Within rSCAN, Pb2BiTaO6 in Amm2 ([001], [100] shear strain component = +1.12%) is found to have a hole effective mass mh* harmonically averaged over directions of 0.638 m_e, a strain energy Es of -0.063 meV atom⁻¹ and a τ_shear of -0.088 GPa.

Within PBEsol, TaTi2C2Si in P-6m2 (+1.6% uniaxial deformation along [11-20]) is found to have a theoretical bandgap energy of 0.00 eV.

InGaAl2P4 in P3m1 was studied in PBEsol, where its average volume per atom equals 21.5 Å³ per atom.

Within PBEsol, TaTiC2 in P4/mmm (at 15 GPa) is found to have a dilatation ΔV/V of -4.352 %.

Within PBE, TiNbO4 in P-421m (remark: doubtful) is found to have an electronic DOS in a window of about ±0.4 eV centered on the Fermi energy of 0.517 states/eV per atom and a spin polarisation in the vicinity of the Fermi level of 26.38 %.

Within PBEsol, Hf2TiWO8 in Pmmm (+1.6% uniaxial deformation along [100]) is found to have an electronic DOS in a window of about ±0.4 eV centered on the Fermi energy of 0.383 states/eV per atom, a spin polarisation in the vicinity of the Fermi level of 24.69 %, a highest spin magnetic moment among all atomic sites of 0.625 μB, a strain energy Es of 2.959 meV atom⁻¹ and a uniaxial stress (+ tensile, − compressive) of 5.173 GPa.

Zr2SSe3 in P3m1 was studied in GFN1-xTB (tight binding) (remark: doubtful: it relaxed to a cell whose proportions differ from the given one's by over 8%), where its incompressibility equals 48 GPa.

KNaGa2Te4 in I422 was studied in r2SCAN, where its average volume per atom equals 30.9 Å³ per atom.

Within GW (G0W0@LDA), rhombohedral BaTiO3 (-1.6% uniaxial deformation along [0001]) is found to have a theoretical lowest direct band-gap energy E_dir of 4.106 eV. Experimentally, unstrained BaTiO3 (tetragonal, P4mm) has a smallest direct gap of 3.13 eV (single crystal, 298 K, from k^2 extrapolation, optical absorption edge).

Ga3AlO6 in Cm was studied in PET-OMAD-S (machine-learned potential), where its average volume per atom equals 10.2 Å³ per atom.

Within PBE+D3(BJ), MoSTe in R3m is found to have a theoretical bandgap energy of 0.35 eV.

Within r2SCAN, Al2NP in P-3m1 (remark: doubtful: it includes the strain energy of another functional's geometry) is found to have an E_form of -0.33 eV per atom.